Calculated properties

Crystal; Symmetry; System; Theory; Remark; Result
InGaZnO4; P2/m, #10; Re_Ga center, chemically ordered cations, lowest-energy relaxed structure in each charge state; r²SCAN; not checked against measurements; "lowest principal value of the elastic dipole (positive if it expands the crystal) (charge +4, Fermi level at the valence band top) 14.5 eV; middle principal value of the elastic dipole (positive if it expands the crystal) (charge +4, Fermi level at the valence band top) 21.0 eV; highest principal value of the elastic dipole (positive if it expands the crystal) (charge +4, Fermi level at the valence band top) 34.5 eV"
isolated Pt atom on suspended defect-free single-layer 2H-MoS2, strained 2% biaxially in tension; -; at the top of the penetration barrier; r2SCAN+rVV10; -; deformation energy of the sheet 6.26 eV